Calculated properties

Crystal & Space group & Case & Functional & Remark & Result \\
\hline
O vacancy near the o-Hf0.5Zr0.5O2(100)/a-SiO2 interface & - & distance to interface 2 = 3.3 Å, in a-SiO2, Si coordination number 2 & HSE06 & one site in one model; shallow levels aren't counted & most stable charge state for EF at the valence band maximum of orthorhombic Hf0.5Zr0.5O2 2 e; lowest-formation-energy charge state at the CBM of orthorhombic Hf0.5Zr0.5O2 0.00 e \\
gaseous HCO & - & name: formyl radical & r²SCAN-D4//ωB97X-D3(BJ) & not checked against measurements & IP_vert 9.65 eV; adiabatic electron affinity (AEA) 0.22 eV; vertical detachment energy of the anion 0.49 eV \\
[Fe(C10H12N2O8)(H2O)]⁻ anion in water & - & pentagonal bipyramidal, sextet, ligand bound by 2 amine N and 4 carboxyl O; ligand, in any protonation state: ethylenediaminetetraacetate & ωB97M-V/SMD//B3LYP-D4 with 12 explicit outer waters & a ligand is largely a radical, so the oxidation state is only formal & intrinsic atomic orbital charge summed over the explicit outer waters -0.31 e \\
InGaZnO4 with an amorphous structure & - & In atom (bonded to 5 O; 2.91 Å from the defect) at interstitial H (charge -1; as a hydroxyl; nearest metals Zn at 2.4 Å, Ga at 2.6 Å, In at 2.6 Å, In at 2.9 Å and Zn at 3.2 Å) & r²SCAN & such values missed their lab check, which had only other elements; a learned potential made the glass; it may ionize in a larger cell; metals trap two of the electrons, and in HSE06 such forms are almost never as stable as charge +1; includes a lasting rearrangement of the glass & C_Q (e²qQ/h) of ¹¹⁵In 259 MHz; electric field gradient asymmetry parameter 0.44 \\
elementary step Mo(NH2)(OH)* → Mo(H2O)(NH)* on β-Mo2N(001) with Mo/N termination & - & - & optB88-vdW//rev-vdW-DF2 & the same calculation in rev-vdW-DF2 missed its lab check; the program warned about an electronic state & activation energy (Ea) relative to the adsorbed reactant state 2.12 eV \\
amorphous HfO2 with 6.7 OH groups/nm² & - & As atom (bonded to 3 H, and to Hf of the surface) of intact adsorbed AsH3, adsorbed at a surface density of 0.84 × 10¹⁴ per cm² & r²SCAN on r²SCAN+rVV10 geometries & one small patch, and a learned potential made the glass & net Bader charge of the arsenic atom in the ground state 0.71 e; Bader charge on core-ionised As, counting the hole's positive charge 0.55 e; adsorbate's uptake of Bader electrons in response to core ionisation (overstates the charge transfer) 0.17 \\
gaseous B(vinyl)Cl2 & - & name: dichloro(vinyl)borane & binary-encounter-Bethe (BEB) theory on Hartree-Fock orbitals with an ωB97M-V threshold & not checked against measurements & total cross section for ionization by electron impact at 12 eV 0.162 Å²; total cross section for ionization by electron impact at 15 eV 1.29 Å²; total cross section for ionization by electron impact at 20 eV 4.05 Å²; total cross section for ionization by electron impact at 30 eV 8.09 Å²; total cross section for ionization by electron impact at 50 eV 11.5 Å²; total cross section for ionization by electron impact at 70 eV 12.1 Å² \\
Si44N62H26 model of a-SiN:H with 20% hydrogen content & - & reaction Si-N + NH3 → Si-NH2 + H-N of one molecule with one Si-N bond, for one representative 1.71 Å Si–N bond, attacked Si coordinated by 4 N, leaving N by 3 Si, at 111° and 131° to the breaking bond & r²SCAN+rVV10 & not checked against measurements; the glass is a bond-switching model & reactant complex energy with respect to the isolated molecule and the empty glass 1.00 eV \\
wurtzite AlN with Ca on 8.33% of the cation sites and Ti on 8.33% of the cation sites & - & (0001) film at -3% biaxial strain, one quasi-random Al40Ca4Ti4N48 cell & GGA-PBEsol & not checked against measurements & a 3.092 angstrom; c-axis lattice constant 5.139 angstrom \\
dried amorphous SiO2 substrate with exposed, strained silicon sites and 1.4 × 10¹⁴ free OH groups per cm² & - & F atom (bonded to B; one of 3 alike) of intact adsorbed BF3, adsorbed at a surface density of 0.69 × 10¹⁴ per cm² & r²SCAN ΔSCF on r²SCAN+rVV10 geometries & its lab check passed, but had no case like this; one small patch, and a learned potential made the glass; the surface is metastable, as it has a lower form; at best metastable, as a reacted form is lower & EB(F 1s) (adsorbate-free surface E_vac = 0, calibrated to one experimental line) 691.30 eV \\
O vacancy near the interface of a HfO2 and SiO2 bilayer on Si(001), HfO2 outermost & - & 0.1 Å into the amorphous HfO2 from interface 2, the first interface of SiO2 with HfO2, at a site bonded to 2 Hf + 1 Si & r²SCAN & one site in one model; a nearby site is lower; a lower state of another sort isn't counted; the defect moves or rebonds away from this site; not converged with the cell's size; the same calculation in HSE06 missed its lab check & Hubbard U of the defect level, U_eff, with q = 0 as the middle charge state 1.73 eV \\
W at the Rh(111)/3C-SiC(111) coincidence interface with Si-terminated SiC & - & one impurity atom per 0.75 nm², near-coincidence match of 4:3 surface cells, in-plane rotation 30°, misfit accommodated by straining SiC 0.7% and 0.7% & r²SCAN & not checked against measurements; an idealized interface, with no sites tried inside the SiC & ΔE_seg for the most stable segregation site, bulk Rh substitutional reference (negative = attractive) -0.07 eV \\
rock-salt TiC & Fm-3m & Zn on Ti's site & GGA-PBEsol & not checked against measurements & Ω_rel 1.7 Å3; rate of change of formation energy with (001) in-plane biaxial tensile strain -44 meV/%; formation energy change per unit tensile strain under [100] uniaxial stress -18 meV/% \\
antipolar orthorhombic (Pbca) HfO2 with Al on 6.25% of the cation sites and compensating vacancies on 1.56% of the O sites & - & clamped to the polar phase's (001) plane at +3% biaxial strain, in its own lowest orientation, one quasi-random Hf30Al2O63 cell & r²SCAN+rVV10 & not checked against measurements & smallest pseudocubic lattice constant 4.861 angstrom; length of the middle pseudocubic axis 5.148 angstrom; longest cell edge in the pseudocubic setting 5.379 angstrom \\
clean strained Si(001)-(2×1), ε∥ = −3.0% & - & reaction SiH3CH3(g) → SiH2CH3* + H* (dissociative adsorption) at the two atoms of one dimer (bare Si and bare Si), surface cell area 2.22 nm² & r²SCAN+rVV10 & - & bond distance of the new Si-Si bond in the product state 2.34 angstrom; product-state bond length of the newly formed H–Si bond 1.49 angstrom \\
freestanding (110)-oriented rutile TiO2 (P42/mnm) film 4 cation layers thick & - & 2 by 1 cell, each surface having taken up 2 HF for every 38 Å² & LDA on r²SCAN+rVV10 geometries & not checked against measurements; sensitive to the arrangement of H & vacuum-level difference ΔE_vac between the two sides (absolute value) 0.00 eV \\